{"formula": "Q³ α-cristobalite SiO2(101) surface (4.9 SiOH nm⁻²)", "case": "band of the torsion of OH bonded to Si (one mode per cell) at the reacting site after the step O-H* + SiPh(OMe)3 → O-SiPh(OMe)2* + MeOH, simulation cell of 1.6 nm²", "xc": "r²SCAN+rVV10", "remark": "the product may have lower forms", "band composition (share of the assigned motion) [%]": 53}
{"formula": "bare iridium (111) substrate", "case": "band of the bend of CH bonded to two C and Ru (mixed with the rock of CH2 bonded to two C; the 4th highest in wavenumber of 5 such; 8 modes per cell) at the reacting site after the step Ru(EtCp)2 → C14H17Ru* + H* (Ru(EtCp)2 dissociates at a C-H bond of an ethyl's CH3), simulation cell of 1.0 nm²", "xc": "r²SCAN+rVV10", "remark": "the product may have lower forms", "band composition (share of the assigned motion) [%]": 69}